Simulation summary

Crystal & System & Functional & Remark & net growth per cycle of molybdenum at a deposition temperature of 100 °C [atoms/nm²] & net growth per cycle of molybdenum at a deposition temperature of 200 °C [atoms/nm²] & net growth per cycle of molybdenum at a deposition temperature of 400 °C [atoms/nm²] \\
\hline
Mo(321) surface under thermal ALD of Mo with MoO2I2, O2 and H2 supplied in turn & doses: 10 Pa for 2 s then 100 Pa for 10 s then 100 Pa for 10 s, with 5 s purges & a mean-field microkinetic model on optB88-vdW//rev-vdW-DF2 (worse than guessing on published processes) & this model missed its lab check; every site acts as a step edge in the model; saturation is unsure, as dense layers rebuild the surface; no growth of Mo, with solid MoO2 favoured; that may be false, as this functional puts deposition too far uphill & 0.00 & 0.00 & 0.00 \\